Computed values

r2SCAN run on SnPb4Se5 [Immm], (100) slab, 4.3 Å film finished: γ_surf = 0.2 J/m2
mBEEF run on HgAsP [P3m1] finished: density of electronic states g(E) within roughly 0.2 eV on either side of the Fermi level = 0.083 states/eV per atom
r2SCAN run on VCo3 [Pm-3m], Mo substituting for V, 1 in 8 finished: unit-cell parameter a = 3.486 angstrom, doped-site bond distance d_avg, averaged over the 12 nearest neighbours = 2.486 angstrom, relative change in volume per atom = 0.877 %
r²SCAN+SOC run on InZr6C [R-3], (11-20) slab, 12.8 Å film finished: theoretical energy band gap = 0.0 eV
HSE06 run on MgCaGe [Pnma] finished: volume = 23 A^3/atom
PBEsol run on Mo14WNb [P4/mmm], neutral Nb antisite on the Mo site (Nb_Mo) (site 2 of 5), 32-atom cell, from the pure elements finished: formation energy = -0.4 eV
PBEsol run on galena (PbS) [Fm-3m], Sn at the Pb position (Sn_Pb), 6.25% Sn (remark: doubtful: the cell, or its vacuum, may be too small for this result) finished: theoretical energy separation between the highest filled and lowest empty states = 0.000 eV
HISS run on CrInCuS4 [Imma], Fe at the Cu position (Fe_Cu), 1 in 4 finished: density of electronic states g(E) within roughly 0.4 eV on either side of the Fermi level = 0.085 states/eV per atom, near-E_F spin polarization = 93.11 %, total spin magnetic moment of the cell = 15 Bohr magnetons, maximum spin magnetic moment on a single atom = 3.982 Bohr magnetons
PBEsol run on Al2SbBi [I-42d], (110) slab, 17.7 Å film finished: γ_surf = 0.6 J/m2
WC run on Nb, Ba at a substitutional site (Ba_Nb), 12.5% Ba finished: density of electronic states g(E) within roughly 0.4 eV on either side of the Fermi level = 1.273 states/eV per atom
PBEsol run on Al2FeMn [Fm-3m] finished: formation energy per atom = -0.3 eV per atom
r2SCAN run on Heusler InNi2Sc, Nb at the Sc position (Nb_Sc), 25% Nb finished: density of electronic states g(E) within roughly 0.4 eV on either side of the Fermi level = 0.662 states/eV per atom
HSE06 run on A15 RhNb3, Hf at the Nb position (Hf_Nb), 1 in 24 (remark: doubtful: it includes the strain energy of another functional's geometry) finished: substitutional energy = -0.1 eV
SCAN+rVV10 run on Sc2Se3 [P-3m1], 2D sheet, 1 layer finished: conduction band minimum below the vacuum level = 4.9 eV
r²SCAN+SOC run on Ba3Au [Cmcm], neutral Ba vacancy (14-fold site), 24-atom cell finished: density of electronic states g(E) within roughly 0.4 eV on either side of the Fermi level = 1.172 states/eV per atom
r2SCAN run on Sn8Ru [P-62m] finished: theoretical energy band gap = 0.0 eV